DFT results

compound & symmetry & system & functional & remark & formation energy per atom [eV atom⁻¹] \\
\hline
ordered Hf$_{0.5}$Zr$_{0.5}$O$_{2}$ & Pc & - & DFT (LDA) & doubtful: it includes the strain energy of another functional's geometry & -3.99 \\
Ta3NbP4 & C2 & - & SCAN & doubtful: it includes the strain energy of another functional's geometry & -0.97 \\
LaNi2SiGe & I4mm & - & DFT (LDA) & doubtful: it includes the strain energy of another functional's geometry & -0.78 \\
VMn$_{7}$N$_{2}$ & P4/mmm & - & MACE-MPA-0 (machine-learned potential) & - & -0.29 \\
W3GeSi5 & Cm & - & DFT-PBEsol & - & -0.36 \\
BiSb$_{3}$SeTe$_{5}$ & Cm & - & PBE+D3(BJ) & - & -0.18 \\
Mg$_{2}$Ir$_{5}$CoB$_{2}$ & P4/mbm & - & r²SCAN+rVV10 & doubtful: it includes the strain energy of another functional's geometry & -0.41 \\
ordered Hf$_{0.5}$Zr$_{0.5}$STe$_{0.5}$Se$_{0.5}$ & - & freestanding sheet & DFT-PBEsol & doubtful: it includes the strain energy of another functional's geometry & -1.29 \\